GaSe, sheet
functional: WC
electron affinity: 3.55 eV

Na3ScCl6 (P21/c), (010) surface, 7.2 Å film
functional: MACE-MPA-0 (machine-learned potential)
surface energy: 0.25 J/m2

Ga2AlBAs4 (Pm, No. 6)
functional: PBEsol+D3(BJ)
formation energy: -0.13 eV/atom

Zr4C3N (R-3m), neutral C vacancy (site 2 of 2), 32-atom cell
functional: PBE
density of states within about 0.4 eV of the Fermi level: 0.240 states/eV per atom

PdAg3 (P-6m2, No. 187), (11-20) face, 5.6 Å film
functional: r2SCAN
surface energy: 1.22 J/m2

2H-MoSe2, neutral Se vacancy, under +3.6% of biaxial strain in the (0001) plane, 24-atom cell
functional: rev-vdW-DF2
calculated gap between filled and empty levels: 0.035 eV

Cu2FeSSe2 (P3m1, No. 156), neutral Fe antisite on the Cu site (next to 4 S), 36-atom cell
functional: PBEsol
density of states within about 0.4 eV of the Fermi level: 0.509 states/eV per atom
spin polarisation near the Fermi level: -11.92 %
net spin moment of the cell: 14.41 μB
largest spin moment on one atom: 2.666 μB

BaPbSO6 (F-43m, No. 216), (110) face, 8.8 Å film
functional: PBE
remark: doubtful: the cell's symmetry or starting geometry may have kept it from a lower structure
work function: 5.63 eV

MoNiSi, (110) film, about 10 Å thick (on the ordered crystal's own axes)
functional: PBE
work function: 4.76 eV

Sc4AlCu3 (Im-3m, No. 229)
functional: MACE-MPA-0 (machine-learned potential)
volume: 17.7 Å³/atom

In3GaTeSe3 (P3m1, No. 156)
functional: r2SCAN+D3(BJ)
calculated widest gap near the Fermi level: 0.501 eV
calculated gap between filled and empty levels: 0.501 eV

Bi2Sb4Se6Te3 (C2/m, No. 12)
functional: PET-MAD-S 1.6+D3(BJ) (machine-learned potential)
remark: without LO-TO splitting
highest zone-center phonon frequency: 199 cm-1

In5P2AsSb2 (Cm, No. 8)
functional: r2SCAN
formation energy: -0.29 eV/atom

NaBiS2 (R-3m, No. 166)
functional: LDA
formation energy: -0.82 eV/atom

GeSiO4 (P21, No. 4)
functional: PBE
lattice constant a: 5.078 Å
lattice constant b: 5.117 Å
lattice constant c: 7.144 Å

ZnTiO3 (C2/m, No. 12)
functional: r2SCAN+D3(BJ)
calculated band gap: 2.32 eV
measured: ZnTiO3 (R-3): band gap 3.06 eV